Simulation summary

- Fe2Pt4Ni3 [C2/m, #12], neutral Fe-on-Ni antisite (Fe_Ni) (next to 4 Fe and 8 Pt), 36-atom cell, chemical potentials of the pure elements: PBEsol formation energy -0.01 eV
- Co2AgAl4 [R-3m, #166], neutral Ag-site vacancy (V_Ag), 28-atom cell, chemical potentials of the pure elements: PET-OMat-S (machine-learned potential) formation energy 0.60 eV
- Ca2Pt7GaP3 [I-4m2, #119], neutral O interstitial (O_i), 26-atom cell, chemical potentials of the pure elements: r2SCAN+D3(BJ)-ATM formation energy -1.87 eV
- TiTa3V8 [P3m1, #156], neutral vanadium-site vacancy (v_V) (site 1 of 4), 36-atom cell, chemical potentials of the pure elements: GAM (remark: doubtful: it includes the strain energy of another functional's geometry) formation energy 3.07 eV